With SOGGA, we obtain for a (100)-oriented surface of NpAl4 (Imma, no. 74) (4.4 Å slab) (remark: not the ground state; doubtful) a density of states within about 0.2 eV of the Fermi level of 1.999 states/eV per atom and a spin polarisation near the Fermi level of 63.08 %. With B1WC, we obtain for a Bi dopant on a Sb site in CsKAgSb (P21/m, no. 11) (on 1 of 8 sublattice sites) a calculated widest gap near the Fermi level of 1.767 eV and a calculated gap between filled and empty levels of 1.767 eV. Calculations on a Sn dopant on a Ge site (site 8 of 8) in Ge8SSe2Te5 (Pm, no. 6) (on 1 of 16 sublattice sites) with HSE06 yield a calculated widest gap near the Fermi level of 0.536 eV and a calculated gap between filled and empty levels of 0.536 eV. With HSE03, we obtain for a (100)-oriented surface of Sr2Sb (I4/mmm, no. 139) (7.4 Å slab) a calculated band gap of 0.0 eV. Calculations on In5AlAs3PSb2 (Pm, no. 6) with PBEsol yield an energy of mixing from In5AlP4Sb2 and In5AlAs4Sb2 in the Pm structure of 1.024 meV/atom. Calculations on HfTiSnS6 (P3m1) with PBEsol+DMFT yield a largest lasting moment of a d shell in the paramagnet of 0.000 μB and a largest instantaneous moment of a d shell of 1.417 μB. With SevenNet-0 (machine-learned potential), we obtain for Ca3Ga4Al2 (C2/m, no. 12) a shear modulus (Hill average) of 14.74 GPa, a Young's modulus (Hill average) of 39.96 GPa, a Poisson's ratio (Hill average) of 0.356, a longitudinal speed of sound in a polycrystal of 4.201 km/s, a transverse speed of sound in a polycrystal of 1.987 km/s and an elastic Debye temperature of 236.2 K. Calculations on a Zr dopant on a Hf site in K2HfPoO6 (Fm-3m, no. 225) (on 1 of 4 sublattice sites) with HSE06 yield a calculated gap between filled and empty levels of 2.307 eV. Calculations on the (010) surface of MgF2 (Pbcn) (5.6 Å film) with WC yield an electron affinity of 1.8 eV. With MACE-MPA-0 (machine-learned potential), we obtain for a (001)-oriented surface of Ba2IrO4 (I4/mmm, no. 139) (19.8 Å slab) a surface energy of 0.4 J/m². With r²SCAN, we obtain for a neutral Y vacancy (4-fold site) in Y3Al2 (P4/mbm) (30-atom cell) a mean outward shift of the defect site's first shell of neighbours of 0.200 Å and a largest shift of a host atom of 0.207 Å. Calculations on HfNbTaTiC4 (P-1, no. 2) with HSE12+SOC yield a density of states within about 0.4 eV of the Fermi level of 0.215 states/eV per atom. Calculations on the (0001) surface of Au2Ga2Sn (P63/mmc) (6.4 Å film) with r²SCAN (remark: doubtful) yield a density of states within about 0.2 eV of the Fermi level of 0.517 states/eV per atom. With r2SCAN+SOC, we obtain for a C dopant on a N site (next to 3 Hf and 3 Sc) in Sc2HfN3 (P-3m1, no. 164) (on 1 of 12 sublattice sites) a density of states within about 0.4 eV of the Fermi level of 0.155 states/eV per atom. With rVV10, we obtain for Si4SOSe6 (Cm, no. 8) a formation energy of -0.6 eV per atom. With rVV10, we obtain for a Bi dopant on a W site in NbW2MoS8 (Imm2, no. 44) (on 1 of 4 sublattice sites) a substitution energy of 5.2 eV.